DFT results

Formula; Symmetry; System; Functional; Remark; Energy difference ΔE with respect to the R3 ordered configuration [meV/atom]
rhombohedral ScIn3S6; R-3, rhombohedral; -; vdW-DF-cx; doubtful: it includes the strain energy of another functional's geometry; -10.18
triclinic As3SeS2Cl3; P1, triclinic; P1 configuration, 53% heteroatomic pairs; r²SCAN-L; doubtful: it includes the strain energy of another functional's geometry; -12.05
rhombohedral SiGeSb2Se6; R-3, rhombohedral; R-3 configuration, 100% heteroatomic pairs; PBEsol+D3(BJ); doubtful: it includes the strain energy of another functional's geometry; 0.346
rhombohedral PtNi3S6; R-3, rhombohedral; R-3 configuration, 50% heteroatomic pairs; SOGGA; doubtful: it includes the strain energy of another functional's geometry; -0.572
ZrTiSnS6; R-3; R-3 order with 100% unlike pairs; rev-vdW-DF2; -; 0.027
Ge2AlTaO6; R-3; R-3 order with 0% unlike pairs; HSE06; doubtful: it includes the strain energy of another functional's geometry; 185.7
rhombohedral HfTiSnS6; R-3, rhombohedral; R-3 configuration, 100% heteroatomic pairs; rev-vdW-DF2; -; 0.130
Ca2NiPdO6; R-3; R-3 order with 100% unlike pairs; r²SCAN-L; doubtful: it includes the strain energy of another functional's geometry; 1.842
rhombohedral Cd2SiGeO6; R-3, rhombohedral; R-3 configuration, 0% heteroatomic pairs; MACE-MPA-0+D3(BJ) (machine-learned potential); -; 9.594
triclinic Rh4BiP3S4; P1, triclinic; P1 configuration, 42% heteroatomic pairs; B3PW91; doubtful: it includes the strain energy of another functional's geometry; -9.755